Eu2(AsO4)(CO3) (P-1) by r2SCAN -> number of 4s electrons per arsenic atom in filled states 0.5, arsenic 4s band centre (filled states only, Fermi level at zero) -10.53 eV, number of 4p electrons per arsenic atom in filled states 1.2, arsenic 4p band centre (filled states only, Fermi level at zero) -7.06 eV, number of 2p electrons per oxygen atom in filled states 4.8, oxygen 2p band centre (filled states only, Fermi level at zero) -4.78 eV
Ni5Ir3 (P4/mmm) by r2SCAN -> V/N 12.1 Å³/atom
Ti6IrSn (Pm-3) by r2SCAN -> largest on-site spin moment (sphere-integrated) 0.19 μB
β-lithium vanadyl phosphate by r2SCAN+U -> hole effective mass along the b axis 13 m0
NdPdCd2 (Cmcm) by r2SCAN -> ⟨q_Bader⟩(Nd) 1.48 e, ⟨q_Bader⟩(Pd) -1.01 e, ⟨q_Bader⟩(Cd) -0.24 e
Ti3TaIr2 (P4/mmm) by r2SCAN -> interband ε2 at 0.5 eV 74, interband ε2 at 0.75 eV 51, interband ε2 at 1 eV 46, interband ε2 at 1.25 eV 37, interband ε2 at 1.5 eV 27, interband ε2 at 2 eV 20
BaZn4 (I4/mmm) by r2SCAN -> calculated energy band gap 0.00 eV
Nb3V2W2 (C2/m) by r2SCAN -> electric field gradient (EFG) Vzz at vanadium nuclei 1.34 ×10²¹ V/m², EFG asymmetry (V) 0.19, V NQCC (absolute value) 1.69 MHz, highest NQR transition frequency for V 0.360 MHz, electric field gradient (EFG) Vzz at tungsten nuclei 6.17 ×10²¹ V/m², EFG asymmetry (W) 0.12
K3Np3SnS8 (R-3m) by r2SCAN+rVV10 -> tin 5s band centre (filled states only, Fermi level at zero) -7.12 eV, number of 5p electrons per tin atom in filled states 1.8, number of 3p electrons per sulfur atom in filled states 4.7, sulfur 3p band centre (filled states only, Fermi level at zero) -3.14 eV
AcCdPO (P4/nmm) by r2SCAN -> effective hole mass parallel to the ab plane 0.37 m0, mh* along c 2.5 m0
CeSF (cerium fluorosulfide) (P4/nmm) by r2SCAN -> effective density of states in the valence band at room temperature 1.2e+20 per cm³, ΔE to next VB (same spin) 0.02 eV, absolute energy difference between the majority- and minority-spin VBMs 1.58 eV
Sc3Hf2Cu3 (Immm) by r2SCAN -> electric field gradient (EFG) Vzz at hafnium nuclei 19.5 ×10²¹ V/m², EFG asymmetry (Hf) 0.42, Hf NQCC (absolute value) 1592 MHz, highest NQR transition frequency for Hf 335 MHz
Cs3Ni2Cl8 (C2) by HSE06 -> calculated energy band gap 0.00 eV
Ru6Ga5Ge (Cmmm), 99Ru Mössbauer parameters by r2SCAN -> ⟨δ⟩ relative to Ru metal -0.59 mm/s
Mg7Pd2In2 (Immm) by r2SCAN -> palladium 4d density of states at the Fermi energy per eV per palladium atom 0.092, indium 5s density of states at the Fermi energy per eV per indium atom 0.057, indium 5p density of states at the Fermi energy per eV per indium atom 0.48
ScRh2Zn (Fm-3m) by r2SCAN -> elastic tensor component C11 244 GPa, elastic tensor component C12 131 GPa, elastic tensor component C44 80.8 GPa